DFT results

According to r2SCAN, an In atom (bonded to 5 O at 2.03 to 2.16 Å) in low-density a-InGaZnO4 (ρ = 5.53 g/cm³) (pristine structure from quench run 8) (remark: such values missed their lab check, which had only other elements; a learned potential made the glass; the sign means little, as η is near 1) has a quadrupole coupling C_Q of ¹¹⁵In of -196 MHz and a field-gradient asymmetry η of 0.95. At the r2SCAN level, an In atom (bonded to 6 O; 2.74 Å from the defect) at interstitial H (charge +1; as a hydroxyl; nearest metals Zn at 2.2 Å, Zn at 2.3 Å, In at 2.7 Å, In at 2.7 Å and In at 2.8 Å) in amorphous 4:1:1 indium-gallium-zinc oxide (remark: such values missed their lab check, which had only other elements; a learned potential made the glass; includes a lasting rearrangement of the glass) shows a quadrupole coupling C_Q of ¹¹⁵In of -198 MHz and a field-gradient asymmetry η of 0.58.